Simulation summary

Formula	Space group	System	Theory	Remark	Result
ZrN (zirconium(III) nitride)	Fm-3m	V_Zr–H complex, H in 1-fold N coordination	RPBE on rescaled r2SCAN geometries	not checked against measurements	binding energy of interstitial H to the vacancy (positive if they attract, without zero-point energy) 0.74 eV; binding energy of interstitial H to the vacancy (positive if they attract, with zero-point energy from r2SCAN) 0.71 eV
PtAl2	Fm-3m	H trapped at a vacancy of Pt, H next to 2 Al	RPBE on rescaled r2SCAN geometries	not checked against measurements	binding energy of interstitial H to the vacancy (positive if they attract, without zero-point energy) 0.56 eV; binding energy of interstitial H to the vacancy (positive if they attract, with zero-point energy from r2SCAN) 0.57 eV
RuTi	Pm-3m	H trapped at a vacancy of Ti, H next to 2 Ru and 2 Ti	r2SCAN	not checked against measurements	binding energy of interstitial H to the vacancy (positive if they attract, without zero-point energy) 0.92 eV
Al<sub>3</sub>Sc (scandium trialuminide)	Pm-3m	V_Al–H complex, H coordinated by 1 Al and 2 Sc	RPBE on rescaled r2SCAN geometries	not checked against measurements	binding energy of interstitial H to the vacancy (positive if they attract, without zero-point energy) 0.59 eV; binding energy of interstitial H to the vacancy (positive if they attract, with zero-point energy from r2SCAN) 0.61 eV